Computed values

| compound | symmetry | theory | E_mix (ref. CaMg3O4 and CaCd3O4, both Cmmm) [meV atom⁻¹] |
|---|---|---|---|
| CaMgCd2O4 | Cmmm | HSE06 hybrid DFT | 26.29 |